Ba6Zn6Ge3Sn2Si (P-62m)
functional: BLYP
remark: doubtful: it includes the strain energy of another functional's geometry
mixing energy relative to Ba2Zn2GeSn and Ba2Zn2GeSi in the P-6m2 structure: -3.833 meV/atom